First-principles data

Crystal & Space group & Functional & Result \\
\hline
C11H14CuN4O7 & P-1 & HSE & computed lowest direct bandgap 3.71 eV \\
Rb$_2$SnS$_3$ (rubidium tin sulfide) & C2/m, No. 12 & r2SCAN+rVV10 shifted to the HSE06 gap & direct-transition absorption onset at α = 1 × 10⁴ cm⁻¹ 3.46 eV; computed optical absorption onset relative to E$_g$ 0.05 eV; direct-transition absorption onset at α = 10 × 10⁴ cm⁻¹ 3.97 eV; direct-transition absorption coefficient α(589 nm) 0.00 per μm; photovoltaic efficiency limit of a 0.5 μm film from direct optical transitions 1.4 % \\
Sc2O2Se & I4/mmm & HSE & computed lowest direct bandgap 3.08 eV; computed E$_g$ (with SOC) 1.91 eV \\
intermetallic Ni$_2$RhZn$_3$ & Cmmm, No. 65 & r²SCAN & electric field gradient V$_{zz}$ at Rh 0.64 ×10²¹ V/m²; EFG asymmetry parameter η at the Rh site 0.75 \\
CaRu$_2$Al$_2$B (calcium ruthenium aluminum boride) & P4/mmm, No. 123 & r²SCAN & elastic stiffness constant C$_{11}$ 339 GPa; elastic stiffness constant C$_{12}$ 78.9 GPa; elastic stiffness constant C$_{13}$ 45.5 GPa; elastic stiffness constant C$_{33}$ 197 GPa; elastic stiffness constant C$_{44}$ 57.2 GPa; elastic stiffness constant C$_{66}$ 99.2 GPa \\
NaTlTcCl$_6$ (sodium thallium technetium chloride) & P$\bar{3}$1c, No. 163 & r2SCAN+rVV10 & number of 6s electrons per thallium atom in filled states 1.9; Tl 6s-band center vs. VBM (occupied states) -2.98 eV; number of 6p electrons per thallium atom in filled states 0.7; number of 4d electrons per technetium atom in filled states 5.1; Tc 4d-band center vs. VBM (occupied states) -2.99 eV; number of 3p electrons per chlorine atom in filled states 5.4 \\
intermetallic PtAg$_4$ & C2/m, No. 12 & r²SCAN & number of 5d electrons per platinum atom in filled states 9.3; barycentre of the filled part of the Pt 5d band referenced to the Fermi energy -2.38 eV; number of 4d electrons per silver atom in filled states 9.9; barycentre of the filled part of the Ag 4d band referenced to the Fermi energy -4.67 eV \\
intermetallic ScZr$_2$Ga$_9$ & P4/mmm, No. 123 & r²SCAN & cell volume per atom 17 Å³ per atom \\